First-principles data

formula, system, theory, computed band gap [eV]
macedonite (lead(II) titanate), +2% biaxial strain in the (110) plane, r2SCAN meta-GGA, 2.18